According to hybrid DFT (HSE06), a neutral Si vacancy defect (Vac_Si) in PtRhSi (No. 216) (supercell size: 48 atoms, reference: pure elements) (remark: doubtful: it includes the strain energy of another functional's geometry) has a formation energy E_f of 5.27 eV. According to PET-MAD-S 1.6 (machine-learned potential), a neutral Ir vacancy in SrIrIn2Ga2 (Pmma) (24-atom cell, from the pure elements) has a formation energy E_f of 2.11 eV. At the DFT (r2SCAN) level, a neutral C vacancy defect (Vac_C) (site 2 of 3) in Al₂Nb₂Ti₃C₃ (No. 160) (supercell size: 40 atoms, reference: pure elements) shows a formation energy E_f of 2.59 eV. According to r2SCAN+rVV10, a neutral O interstitial defect (Oᵢ) in CuNb₃ (No. 129) (copper-rich, 32 atoms/cell) has a formation energy E_f of -3.30 eV.